First-principles data

When the (100) surface of monoclinic SrIn2I4 in C2/m, monoclinic (film thickness 18.2 Å) is calculated with r²SCAN, the ionization energy is 5.81 eV.
We ran r2SCAN+D3(BJ)-ATM on a neutral Vac_H center in rhombohedral Rb3PoH in R-3m, rhombohedral (35-atom supercell) and found that its net spin moment of the cell is 1 μB and its largest spin moment on one atom is 0.021 μB.
When a Zr_Hf center (site 1 of 3) in rhombohedral Hf5N4 in R-3m, rhombohedral (1 out of 20) is calculated with HSE06, the density of states within about 0.4 eV of the Fermi level is 0.353 states/eV per atom.
We ran r2SCAN+rVV10 on H2CuSe2O6 in P21/c (remark: not the ground state) and found that its calculated widest gap near the Fermi level is 1.748 eV and its calculated gap between filled and empty levels is 1.272 eV.
We ran HSE06 on a Mn_Nb center in monoclinic Ba2LaNbO6 in C2/m, monoclinic (1 out of 4) (remark: doubtful: it includes the strain energy of another functional's geometry) and found that its substitution energy is 7.07 eV.
We ran MACE-MPA-0 (machine-learned potential) on tetragonal Fe2Ge in I4/mmm, tetragonal and found that its lowest optical phonon at the zone centre (negative if imaginary) is 195.0 cm⁻¹.
When BaRu2O8 in C2/m is calculated with PBEsol+DMFT, the largest lasting moment of a d shell in the paramagnet is 0.498 μB, the largest instantaneous moment of a d shell is 1.720 μB and the mass enhancement of the quasiparticles is 1.399.
When an Au_Pt center in tetragonal Nb2PtSi2 in P4/mbm, tetragonal (1 out of 6) is calculated with HSEsol, the density of states within about 0.4 eV of the Fermi level is 0.431 states/eV per atom.